Compound & Case & Functional & Remark & Result \\
\hline
CH3CH(CH3)OH* → CH3C(CH3)OH* + H* on Ru(0001) at a MeCp precoverage of 1.9 nm⁻² & 1.59 nm² cell & harmonic transition-state theory on r2SCAN+rVV10//rev-vdW-DF2 & the same calculation in rev-vdW-DF2 missed its lab check on clean surfaces' barriers; may be too fast, as any rise to the separated fragments isn't counted & log10 of the forward rate constant in s⁻¹ at 200 °C 4.2; log10 of the forward rate constant in s⁻¹ at 300 °C 5.6; log10 of the forward rate constant in s⁻¹ at 400 °C 6.7 \\
O3 adsorbed on bare ZrN(100) & coverage 0.73 per nm², intact & vdW-DF2 & the same calculation in r2SCAN+rVV10 missed its lab check; at best metastable, as a reacted form is lower in r2SCAN+rVV10 & adsorption energy (negative if bound) -5.69 eV \\